First-principles data

## Y₃NiIn₅ in P-62m, No. 189
r²SCAN results
electric field gradient V_zz at Y: -3.10 ×10²¹ V/m²
EFG asymmetry (Y): 0.27
electric field gradient V_zz at Ni: 2.56 ×10²¹ V/m²
EFG asymmetry (Ni): 0.00
magnitude of the Ni quadrupole coupling constant: 10.0 MHz
Ni NQR frequency ν_NQR (highest line): 5.01 MHz

## Mg₂CuAl₃ in P6₃/mmc, No. 194
r²SCAN results
electric field gradient V_zz at Mg: -0.33 ×10²¹ V/m²
EFG asymmetry (Mg): 0.00
magnitude of the Mg quadrupole coupling constant: 1.60 MHz
Mg NQR frequency ν_NQR (highest line): 0.480 MHz
electric field gradient V_zz at Cu: -1.51 ×10²¹ V/m²
EFG asymmetry (Cu): 0.00

## Sc₅ZrRu₄ in P4/mmm, No. 123
r²SCAN results
electric field gradient V_zz at Zr: -1.82 ×10²¹ V/m²
EFG asymmetry (Zr): 0.00
magnitude of the Zr quadrupole coupling constant: 7.73 MHz
Zr NQR frequency ν_NQR (highest line): 2.32 MHz

## YRh₄ZnGa₂ in P4/mmm, No. 123
r²SCAN results
electric field gradient V_zz at Y: 1.46 ×10²¹ V/m²
EFG asymmetry (Y): 0.00
electric field gradient V_zz at Rh: -2.74 ×10²¹ V/m²
EFG asymmetry (Rh): 0.37
electric field gradient V_zz at Zn: 0.23 ×10²¹ V/m²
EFG asymmetry (Zn): 0.00

## Sr3Cr(BO3)3 in R-3
r²SCAN+U results
electric field gradient V_zz at Sr: -5.53 ×10²¹ V/m²
EFG asymmetry (Sr): 0.23
magnitude of the Sr quadrupole coupling constant: 40.8 MHz
Sr NQR frequency ν_NQR (highest line): 6.77 MHz
electric field gradient V_zz at B: 2.75 ×10²¹ V/m²
EFG asymmetry (B): 0.16

## Ca₈Pd₂Ga in Cm, No. 8
r²SCAN results
electric field gradient V_zz at Pd: -3.39 ×10²¹ V/m²
EFG asymmetry (Pd): 0.35
magnitude of the Pd quadrupole coupling constant: 54.0 MHz
Pd NQR frequency ν_NQR (highest line): 15.8 MHz
electric field gradient V_zz at Ga: 2.60 ×10²¹ V/m²
EFG asymmetry (Ga): 0.61

## TiP₃TeO₁₂ in R3c, No. 161
r²SCAN results
electric field gradient V_zz at Te: 1.29 ×10²¹ V/m²
EFG asymmetry (Te): 0.00

## BaCu₂Zn₃ in Cmcm, No. 63
r²SCAN results
electric field gradient V_zz at Ba: -10.6 ×10²¹ V/m²
EFG asymmetry (Ba): 0.06
magnitude of the Ba quadrupole coupling constant: 60.6 MHz
Ba NQR frequency ν_NQR (highest line): 30.3 MHz
electric field gradient V_zz at Cu: -2.46 ×10²¹ V/m²
EFG asymmetry (Cu): 0.43

## YPd₂Bi in Pmmn, No. 59
r²SCAN results
electric field gradient V_zz at Bi: -29.9 ×10²¹ V/m²
EFG asymmetry (Bi): 0.13
magnitude of the Bi quadrupole coupling constant: 305 MHz
Bi NQR frequency ν_NQR (highest line): 50.8 MHz

## Sr₂Ag₂US₆ in C2/m, No. 12
r²SCAN+rVV10 results
electric field gradient V_zz at Ag: -10.2 ×10²¹ V/m²
EFG asymmetry (Ag): 0.64
electric field gradient V_zz at Sr: 3.39 ×10²¹ V/m²
EFG asymmetry (Sr): 0.52
magnitude of the Sr quadrupole coupling constant: 25.0 MHz
Sr NQR frequency ν_NQR (highest line): 4.08 MHz

## C13H10BrNO2 in P-1
r²SCAN+rVV10 results
electric field gradient V_zz at N: -8.36 ×10²¹ V/m²
EFG asymmetry (N): 0.41
magnitude of the N quadrupole coupling constant: 4.13 MHz
N NQR frequency ν_NQR (highest line): 3.52 MHz
electric field gradient V_zz at Br: 73.5 ×10²¹ V/m²
EFG asymmetry (Br): 0.05

## CsK2TlBr4 in P2/m
r²SCAN+rVV10 results
electric field gradient V_zz at Cs: 2.65 ×10²¹ V/m²
EFG asymmetry (Cs): 0.90
magnitude of the Cs quadrupole coupling constant: 0.219 MHz
Cs NQR frequency ν_NQR (highest line): 0.043 MHz
electric field gradient V_zz at Tl: -2.56 ×10²¹ V/m²
EFG asymmetry (Tl): 0.44

## C₇H₄EuO₅P in Pna2₁, No. 33
r²SCAN+rVV10 results
electric field gradient V_zz at P: 2.08 ×10²¹ V/m²
EFG asymmetry (P): 0.73

## TlCuPaS₃ in Cmcm, No. 63
r²SCAN results
electric field gradient V_zz at Tl: 3.46 ×10²¹ V/m²
EFG asymmetry (Tl): 0.82
electric field gradient V_zz at Cu: -0.84 ×10²¹ V/m²
EFG asymmetry (Cu): 0.52
magnitude of the Cu quadrupole coupling constant: 4.49 MHz
Cu NQR frequency ν_NQR (highest line): 2.34 MHz

## Rh₃CuZn₂ in Cmmm, No. 65
r²SCAN results
electric field gradient V_zz at Cu: -0.54 ×10²¹ V/m²
EFG asymmetry (Cu): 0.63
magnitude of the Cu quadrupole coupling constant: 2.86 MHz
Cu NQR frequency ν_NQR (highest line): 1.52 MHz

## CaMg₂Pt₂ in I4/mmm, No. 139
r²SCAN results
electric field gradient V_zz at Ca: 2.68 ×10²¹ V/m²
EFG asymmetry (Ca): 0.00
magnitude of the Ca quadrupole coupling constant: 2.64 MHz
Ca NQR frequency ν_NQR (highest line): 0.566 MHz
electric field gradient V_zz at Mg: 0.16 ×10²¹ V/m²
EFG asymmetry (Mg): 0.00